DFT results

With hybrid DFT (HSE06), we obtain for H_i near the a-Al2O3/a-InGaZn4O7 interface (site in a-InGaZn4O7 at 1.2 Å from interface no. 1, bound to 1 O in the +1 state and to 1 In in the -1 state) (remark: one site in one model; one charge is only metastable; its depth differs with its charge; this method missed its lab check) an ε(+1/0) − E_VBM, a-InGaZn4O7 of 5.13 eV, an E_CBM(a-InGaZn4O7) − ε(+1/0) of -2.66 eV, an ε(+1/0) − E_VBM, a-Al2O3 of 4.95 eV and an E_CBM(a-Al2O3) − ε(+1/0) of 0.49 eV.
With RPBE//r2SCAN+rVV10, we obtain for the reaction OH(surface) + 1/2 Cl2(g) → Cl(surface) + 1/2 O2(g) + 1/2 H2(g) on geminally hydroxylated α-quartz SiO2(0001) (9.7 silanols per nm²) after 3.5 OH per nm² have been replaced with Cl (1.44 nm² supercell) (remark: not checked against measurements) an average reaction energy from zero to this coverage of 1.94 eV.
With DFT-PBEsol, we obtain for interstitial tin (Sn(i)) diffusion in β-gallium sesquioxide (path: the lowest for long-range travel along one line, charge +2) (remark: a rival form or path lies close; not checked against measurements) a lowest eigenvalue of the saddle-point elastic dipole tensor relative to the orientation-averaged ground state (positive for lattice expansion) of -9.4 eV, a ΔP_2 (ΔP_1 ≤ ΔP_2 ≤ ΔP_3), principal values of the saddle-point elastic dipole minus the orientation-averaged ground-state dipole, positive = expansive of 1.7 eV and a maximum eigenvalue of the elastic dipole difference P_saddle − ⟨P_gs⟩, with ⟨ ⟩ the average over orientations (positive = expansive) of 9.1 eV.
With PBE0-D3(BJ), we obtain for the gas-phase reaction SnCl3I → SnCl2I + Cl a bond dissociation enthalpy (BDE) at 298 K of 334.2 kJ mol⁻¹ and a reaction entropy at 298 K and 1 bar of 148 J/(mol K).